DFT results

transition-state theory on optB88-vdW//r2SCAN+rVV10 (no better than guessing on published processes) gives the initial uptake of bis(ethylcyclopentadienyl)ruthenium after the inhibitor hexafluoroacetylacetone (enol) (100 Pa; a layer with a one-molecule gap in each cell wherever it stays) on bare Cu(111) versus methylated amorphous SiO2 (a model of SiOCH), with 2.8 Si-CH3 and 1.4 OH per nm² (precursor at 10 Pa) (remark: r2SCAN+rVV10 missed its lab check on sticking probabilities; first steps on ideal surfaces, not a film's selectivity; one patch of a glass that a learned potential made; the limits are for a further step that takes 1 s or no time; the slab may have a lower form; this approach missed its lab check on selectivity; uptake on Cu(111) may be too high; uptake on SiOCH may be too high) a lower bound on log10(r_uptake on Cu(111) / r_uptake on SiOCH) at 150 °C of 6.4, a lower bound on log10(r_uptake on Cu(111) / r_uptake on SiOCH) at 250 °C of 9.8, a lower bound on log10(r_uptake on Cu(111) / r_uptake on SiOCH) at 350 °C of 7.6, an upper end of the range of log10(rate on Cu(111) / rate on SiOCH) for uptake at 150 °C of 18.1, an upper end of the range of log10(rate on Cu(111) / rate on SiOCH) for uptake at 250 °C of 13.2 and an upper end of the range of log10(rate on Cu(111) / rate on SiOCH) for uptake at 350 °C of 10.4.